DFT results

Task: estimate the rVV10 result for rhombohedral BaSb<sub>2</sub>Te<sub>4</sub> [R-3m] (remark: without LO-TO splitting).
Answer: highest-frequency Γ mode without LO–TO splitting 153 cm⁻¹

Q: What does r²SCAN+D3(BJ) give for trigonal Pt<sub>3</sub>SeS<sub>3</sub>Te<sub>2</sub> [P3m1] (+1.2% biaxial strain in the (0001) plane) (remark: without LO-TO splitting)?
A: The highest-frequency Γ mode without LO–TO splitting is 304 cm⁻¹.

Task: estimate the rev-vdW-DF2 result for tetragonal CaRb<sub>2</sub>Cl<sub>2</sub>I<sub>2</sub> [I4/mmm].
Answer: volume per atom 37.9 Å3/atom

Q: What does r2SCAN give for cubic intermetallic La<sub>3</sub>Cd [Pm-3m]?
A: The volume per atom is 32.5 Å3/atom.